We ran PET-OMat-S (machine-learned potential) on Pb5Sn6Si in P1 (remark: without LO-TO splitting) and found that its highest-frequency Γ mode without LO–TO splitting is 271 cm⁻¹.

When In4P2AsSb in I-42m is calculated with r²SCAN (remark: doubtful: the gap is so narrow that the bands may be inverted), the CBM effective mass is 0.02 mₑ.